Computed values

AlPO4 [P42/m] by a fit to the RPA's screening (on r²SCAN's bands) → inverse range of the dielectric screening 1.30 Å⁻¹